Calculated properties

| Crystal | Space group | Method | Result |
|---|---|---|---|
| BaPtAgBi2 | P4/nmm, #129 | r2SCAN+rVV10 | field gradient Vzz (Ba) 3.61 ×10²¹ V/m²; field gradient's asymmetry (Ba) 0.00; quadrupole coupling size (Ba) 20.6 MHz; highest NQR line (Ba) 10.3 MHz; field gradient Vzz (Ag) -1.53 ×10²¹ V/m²; field gradient's asymmetry (Ag) 0.00 |
| PaF5 | I4/m | r2SCAN+rVV10 shifted to the HSE06 gap | refractive index at 589 nm (across c) 1.62; refractive index at 589 nm (along c) 1.52 |
| Ca2PtSi2 | C2/m, #12 | r²SCAN | mean Bader charge (Ca) 1.36 e; mean Bader charge (Pt) -1.80 e; mean Bader charge (Si) -0.46 e |
| La2TiPt3Si4 | P-4m2 | r²SCAN | plasma frequency 3.10 eV; rms Fermi velocity 4.29 ×10⁵ m/s; resistivity times mean free path 24.9 ×10⁻¹⁶ Ω m²; lowest plasma frequency 0.94 eV; highest plasma frequency 3.73 eV; resistivity times mean free path along best axis 17.5 ×10⁻¹⁶ Ω m² |
| ZrTi2InB | P4/mmm, #123 | r²SCAN | formation energy -0.47 eV per atom |
| FeCo2SnN | P4/mmm, #123 | r²SCAN | site moments (Fe) 2.34 μB; site moments (Co) -0.68 μB |
| La8RuZn2 | C2/m, #12 | r²SCAN | shear modulus 11.4 GPa; Young's modulus 30.3 GPa; Poisson ratio 0.33; density 6.55 g/cm³; hydrostatic bulk modulus 27.3 GPa; universal anisotropy index 1.8 |
| Au2Se | P4/nmm | r2SCAN+rVV10 | interband ε2 (0.5 eV) 0.01; interband ε2 (0.75 eV) 2.2; interband ε2 (1 eV) 7.4; interband ε2 (1.25 eV) 7.8; interband ε2 (1.5 eV) 12; interband ε2 (2 eV) 6.6 |
| KVCl2F | P4/mmm, #123 | r2SCAN+U | electron density of states mass 4.4 m_e; effective density of conduction states at 300 K 2.3e+20 per cm³; distance to the next conduction band of its spin 0.46 eV; hole mass 9.0 m_e; hole density of states mass 18 m_e; effective density of valence states at 300 K 2e+21 per cm³ |
| TaRhB3 | Cmcm, #63 | r²SCAN | resistivity times mean free path along worst axis 22.8 ×10⁻¹⁶ Ω m² |
| Ta2V3Ge | R-3m, #166 | r²SCAN | states at the Fermi level 0.84 per eV per atom |
| RbPbPaO5 | C2/c, #15 | r²SCAN | computed least direct gap with spin-orbit coupling 1.65 eV |